First-principles data

| Compound | Space group | System | Functional | Binding energy E<sub>b</sub> between chains in HSE06 without van der Waals corrections [meV/Å] |
|---|---|---|---|---|
| C<sub>10</sub>H<sub>17</sub> | P-1, no. 2 | scheme: MBD, parts: chains | HSE06 without dispersion (on r²SCAN+D3's structures) | -17 |